{"formula": "polar orthorhombic (Pca21) HfO2 with Pr on 12.5% of the cation sites and compensating vacancies on 3.12% of the O sites", "case": "stress-free, one quasi-random Hf28Pr4O62 cell", "xc": "HSE06 on r2SCAN+rVV10 geometries", "remark": "not checked against measurements; the polar phase is strongly distorted; 4f levels left out", "theoretical band gap (counting any defect levels) [eV]": 5.57}
{"formula": "La,Sc-codoped polar orthorhombic (Pca2_1) ZrO2 with La on 3.12% and Sc on 3.12% of the cation sites and compensating vacancies on 1.56% of the O sites", "case": "unstressed, a single quasi-random Zr30LaScO63 supercell, uniform P reversal in which polar and spacer layers trade places", "xc": "HSE06 on r2SCAN+rVV10 geometries", "theoretical band gap (at the transition state) [eV]": 5.07}